Ba<sub>6</sub>Fe<sub>8</sub>S<sub>15</sub> (I4/m, #87) by r2SCAN+rVV10 → formation enthalpy -1.4 eV/atom
Dy3Hg5In (P63/mcm) by r²SCAN → formation enthalpy -0.5 eV/atom
half-Heusler TiNiSn (F-43m) by r2SCAN+rVV10 → formation enthalpy -0.6 eV/atom
K2BrCl (R-3m) by r²SCAN → formation enthalpy -2.1 eV/atom
Ca<sub>3</sub>Ru<sub>2</sub>O<sub>7</sub> (I4/mmm, #139) by r²SCAN → formation enthalpy -2.2 eV/atom
Ba<sub>7</sub>Zn<sub>8</sub>W(CO<sub>3</sub>)<sub>8</sub>F<sub>16</sub> (P1, #1) by r²SCAN → formation enthalpy -2.4 eV/atom
BaPd<sub>3</sub>Hg<sub>2</sub> (Pmmm, #47), no spin by r²SCAN → formation enthalpy -0.5 eV/atom
Cu<sub>2</sub>CdSnTe<sub>4</sub> (I-4, #82) by r²SCAN → formation enthalpy -0.3 eV/atom